Simulation summary

formula  symmetry  case  method  remark  lowest-lying phonon scattering resonance frequency, phase-shift derived, sharp or broad [THz]
4H-silicon carbide  -  Mg substitutional on C (Mg_C), 4H, C k site, +4 charge state, off-center Mg, resembling a vacancy–interstitial pair  HSE06 (partly with r2SCAN force constants) + T-matrix  not checked against measurements; the defect's scattering is probably a little low; a charged defect's resonance can depend on the cell's size; from a small supercell, whose images affect the defect strongly; rough, as an atom is too loosely held to be harmonic  1.0
cubic BN (boron nitride)  F-43m  Na interstitial (Na_i), in the q = +1 charge state  HSE06 (partly with r2SCAN force constants) + T-matrix  not checked against measurements; the defect's scattering is probably a little low; a charged defect's resonance can depend on the cell's size  11
alpha-gallium(III) oxide  -  Ni interstitial (Ni_i), charge state +2, 2 unpaired electrons  r2SCAN + T-matrix  not checked against measurements; the defect's scattering is probably a little low; a charged defect's resonance can depend on the cell's size; leaves out scattering by the defect's spin or reorientation  4.0
diamond (carbon)  -  Mg on a lattice site (Mg_C), charge state 0, 2 unpaired spins  PBEsol (partly with r2SCAN force constants) + T-matrix  not checked against measurements; leaves out scattering by the defect's spin or reorientation; rough, as its spin state depends on the k-points; sensitive to a small gap between the defect's levels  4.9
Ge (germanium)  -  Mn on a lattice site (Mn_Ge), charge state 0, 3 unpaired spins  PBEsol (partly with r2SCAN force constants) + T-matrix  not checked against measurements; leaves out scattering by the defect's spin or reorientation; from a small supercell, whose images affect the defect strongly; the host's gap nearly or wholly closes in this functional  1.4
monoclinic HfO2  P21/c  V on Hf's site, charge +1  HSE06 (partly with r2SCAN force constants) + T-matrix  not checked against measurements; the defect's scattering is probably a little low; a charged defect's resonance can depend on the cell's size; the host's anharmonic force constants fit less well than usual  4.6
ZnInGaO4  R3m  Co on In's site, ordered model, neutral  HSE06 (partly with r2SCAN force constants) + T-matrix  not checked against measurements; the real, disordered material conducts heat much less well  4.2
MgO (magnesia)  -  Sb substitutional on Mg (Sb_Mg), in the q = +3 charge state  HSE06 (partly with r2SCAN force constants) + T-matrix  not checked against measurements; the defect's scattering is probably a little low; a charged defect's resonance can depend on the cell's size  5.0